Calculated properties

Mg3La (Fm-3m); DFT (PBEsol); speed of sound (longitudinal, polycrystalline) 4.721 km/s; speed of sound (shear waves, polycrystal) 2.834 km/s; elastic Debye temperature θ_D 316.8 K
RuCo3Ni2 (P3m1); HSE06 hybrid DFT; density of states N(E) averaged over approximately E_F ± 0.2 eV 0.300 states/eV per atom; spin polarization near the Fermi level -13.99 %; largest single-site spin moment (m_max) 2.224 μ_B
HfSiCSn (P3m1, no. 156); SCAN+rVV10; cell volume per atom 18 Å3/atom
Pb2C (I-4m2, no. 119); LAK (remark: doubtful); density of states N(E) averaged over approximately E_F ± 0.2 eV 0.432 states/eV per atom
SiAsS (P-1, no. 2), +2.4% uniaxial strain along [100], other dimensions held; HSE06+D3; calculated VBM–CBM gap 1.9 eV
MgCdZn2Te3S (Cm, no. 8); r2SCAN meta-GGA; m_e* 0.15 m_0
RbSnP (R3m, no. 160); PET-MAD-S 1.6 (machine-learned potential) (remark: without LO-TO splitting); ω_max(Γ) 293 cm-1
AuCu4In3 (Pmm2, no. 25); MS-B86bl (remark: doubtful: it includes the strain energy of another functional's geometry); formation enthalpy 0.1 eV atom⁻¹
AgAuS2 (C2/m); vdW-DF (remark: doubtful: it relaxed to a cell whose proportions differ from the given one's by over 8%); cell volume per atom 23 Å3/atom
ZrNbSe2Te2 (P2/m); rVV10 (remark: without LO-TO splitting); ω_max(Γ) 243 cm-1
NaAuBaTeSe (P2), -2.4% uniaxial strain along [010]; r2SCAN+D3(BJ); calculated VBM–CBM gap 2.3 eV
Ta2PtAl3 (P6_3/mmc, no. 194); r2SCAN+rVV10; formation enthalpy -0.7 eV atom⁻¹